Computed values

Within PET-OMAD-S (machine-learned potential), ordered LaAu3Sn0.5Si0.5Al (C2/m, monoclinic) is found to have a Voigt–Reuss–Hill shear modulus of 33.81 GPa, an E_VRH of 91.43 GPa, a highest phonon frequency at q = 0 for the cell used in the calculation of 335.9 cm⁻¹, a Poisson's ratio (Voigt–Reuss–Hill average) of 0.352, a polycrystalline P-wave velocity of 3.583 km s⁻¹ and a transverse elastic wave velocity in the polycrystal of 1.713 km s⁻¹.

Within MACE-MPA-0 (machine-learned potential), TaAsO5 (C2/c, monoclinic) (remark: doubtful: it relaxed to a cell whose proportions differ from the given one's by over 8%) is found to have a Voigt–Reuss–Hill shear modulus of 35.05 GPa, an E_VRH of 88.56 GPa, a highest phonon frequency at q = 0 for the cell used in the calculation of 979.9 cm⁻¹, a Poisson's ratio (Voigt–Reuss–Hill average) of 0.264, a polycrystalline P-wave velocity of 4.500 km s⁻¹ and a transverse elastic wave velocity in the polycrystal of 2.550 km s⁻¹.

Within MACE-MPA-0 (machine-learned potential), TiV2W3N6 (Imm2, orthorhombic) is found to have a Voigt–Reuss–Hill shear modulus of 157.6 GPa, an E_VRH of 412.1 GPa, a highest phonon frequency at q = 0 for the cell used in the calculation of 491.5 cm⁻¹, a ΔH_mix relative to VWN2 (Imm2) and TiWN2 (Imm2) of -1.585 meV per atom, a Poisson's ratio (Voigt–Reuss–Hill average) of 0.308 and a polycrystalline P-wave velocity of 7.038 km s⁻¹.

Within PET-MAD-S 1.6 (machine-learned potential), SnSiGeN4 (Pm, monoclinic) is found to have a Voigt–Reuss–Hill shear modulus of 67.39 GPa, an E_VRH of 175.6 GPa, a highest phonon frequency at q = 0 for the cell used in the calculation of 1008 cm⁻¹, a ΔH_mix relative to SnGe2N4 (Pm) and SnSi2N4 (Pm) of -19.51 meV per atom, a Poisson's ratio (Voigt–Reuss–Hill average) of 0.303 and a Vickers hardness H_V from an empirical formula of 10.18 GPa.

Within PET-MAD-S 1.6 (machine-learned potential), ordered SnTe0.25Se0.75 (Pm-3m, cubic) is found to have a Voigt–Reuss–Hill shear modulus of 23.86 GPa, an E_VRH of 60.95 GPa, a Poisson's ratio (Voigt–Reuss–Hill average) of 0.277, a polycrystalline P-wave velocity of 3.576 km s⁻¹, a transverse elastic wave velocity in the polycrystal of 1.986 km s⁻¹ and a Debye temperature from elastic constants of 214.8 K.

YScInN3 (Amm2, orthorhombic) was studied in PET-MAD-S 1.6 (machine-learned potential), where its Voigt–Reuss–Hill shear modulus equals 60.68 GPa, its E_VRH equals 159.6 GPa, its highest phonon frequency at q = 0 for the cell used in the calculation equals 584.5 cm⁻¹ and its ΔH_mix relative to YSc2N3 (Cmcm) and YIn2N3 (Cmcm) equals 0.921 meV per atom.

Within WC, C (Fd-3m, cubic) is found to have a Voigt–Reuss–Hill shear modulus of 511.5 GPa, an E_VRH of 1103 GPa, a second-order elastic constant C11 of 1037 GPa, a second-order elastic constant C12 of 136.1 GPa, a second-order elastic constant C44 of 556.7 GPa and a Poisson's ratio (Voigt–Reuss–Hill average) of 0.079. Experimentally, it has a shear modulus of 535 GPa (diamond), a Young's modulus of 1200 GPa (diamond, natural diamond), a C11 of 1079 GPa (cubic, single crystal), a C12 of 125 GPa (diamond, 300 K), a C44 of 578 GPa (diamond, single crystal, 298 K) and a Poisson's ratio of 0.07 (diamond, CVD).

Within MACE-MPA-0+D3(BJ) (machine-learned potential), InAlO3 (C2/m, monoclinic) is found to have a Voigt–Reuss–Hill shear modulus of 65.72 GPa, an E_VRH of 171.8 GPa, a highest phonon frequency at q = 0 for the cell used in the calculation of 768.0 cm⁻¹, a Poisson's ratio (Voigt–Reuss–Hill average) of 0.307, a polycrystalline P-wave velocity of 6.693 km s⁻¹ and a transverse elastic wave velocity in the polycrystal of 3.530 km s⁻¹.

Within PET-MAD-S 1.6 (machine-learned potential), B2 MgAu (Pm-3m) is found to have a Voigt–Reuss–Hill shear modulus of 29.06 GPa, an E_VRH of 77.34 GPa, a second-order elastic constant C11 of 92.19 GPa, a second-order elastic constant C12 of 68.06 GPa, a second-order elastic constant C44 of 51.61 GPa and a Poisson's ratio (Voigt–Reuss–Hill average) of 0.331.

W2MoGe2Si4 (C2/m, monoclinic) was studied in PET-OMat-S (machine-learned potential), where its Voigt–Reuss–Hill shear modulus equals 143.2 GPa, its E_VRH equals 344.8 GPa, its Poisson's ratio (Voigt–Reuss–Hill average) equals 0.204, its polycrystalline P-wave velocity equals 6.409 km s⁻¹, its transverse elastic wave velocity in the polycrystal equals 3.910 km s⁻¹ and its Debye temperature from elastic constants equals 530.8 K.

Al2ScGaO6 (Cm, monoclinic) was studied in SevenNet-l3i5 (machine-learned potential), where its Voigt–Reuss–Hill shear modulus equals 42.60 GPa, its E_VRH equals 116.7 GPa, its highest phonon frequency at q = 0 for the cell used in the calculation equals 775.1 cm⁻¹, its Poisson's ratio (Voigt–Reuss–Hill average) equals 0.369, its polycrystalline P-wave velocity equals 6.934 km s⁻¹ and its transverse elastic wave velocity in the polycrystal equals 3.157 km s⁻¹.

Within PET-MAD-S 1.6 (machine-learned potential), ordered Hf0.2Zr0.4Ti0.4N (R-3m, rhombohedral) is found to have a Voigt–Reuss–Hill shear modulus of 139.3 GPa, an E_VRH of 347.6 GPa, a second-order elastic constant C11 of 396.9 GPa, a second-order elastic constant C12 of 122.8 GPa, a second-order elastic constant C13 of 163.6 GPa and a second-order elastic constant C33 of 376.4 GPa.